1. GeO2 in non-crystalline form, reaction Ge-O + HBr → Ge-Br + H-O of one molecule with one Ge-O bond, in the final state of the reaction at Ge in 4-fold O coordination, cleaving a typical 1.74 Å bond to O that linked 2 Ge at an angle of 127°: r2SCAN+rVV10 (remark: a learned potential made the glass; the attacked bond doesn't fully break) Bader atomic charge Q of the attacked germanium centre 2.35 e, atoms-in-molecules (AIM) net charge of the leaving oxygen -1.26 e, Bader charge of the molecule-derived Br -0.46 e, AIM charge on the hydrogen atom being transferred 0.67 e
2. amorphous GeS2, reaction Ge-S + NH3 → Ge-NH2 + H-S of one molecule with one Ge-S bond, at one 2.15 Å bond picked for a low transition state, with the attacked Ge bonded to 3 S, and the leaving S to 2 Ge at an angle of 105° to the bond, with the molecule beside it, before it reacts: r2SCAN+rVV10 (remark: a learned potential made the glass) Bader atomic charge Q of the attacked germanium centre 1.54 e, atoms-in-molecules (AIM) net charge of the leaving sulfur -0.70 e, Bader charge of the molecule-derived N -1.30 e, AIM charge on the hydrogen atom being transferred 0.47 e
3. GeSe in non-crystalline form, reaction Ge-Ge + H2 → Ge-H + H-Ge of one molecule with one Ge-Ge bond, at one 2.5 Å bond picked for a low product, with the attacked Ge bonded to 3 Se and 1 Ge, and the leaving Ge to 4 Ge at angles of 82°, 107° and 112° to the bond, in the product: r2SCAN+rVV10 (remark: a learned potential made the glass) Bader atomic charge Q of the attacked germanium centre 1.06 e, atoms-in-molecules (AIM) net charge of the leaving germanium 0.27 e, Bader charge on the attacking H atom of the molecule -0.27 e, AIM charge on the hydrogen atom being transferred -0.28 e